When Au3Ga4IrLa2 (P4mm, tetragonal) is calculated with r2SCAN, the magnetization M is 0.00 μ_B/atom.